First-principles data

Compound	Symmetry	expt.	Theory	Calculated smallest direct gap [eV]
rhombohedral Bi2Te3	R-3m	smallest direct gap = 0.18 eV	HISS	0.979
HfSeH2	R3m	-	DD-r²SCANH	1.310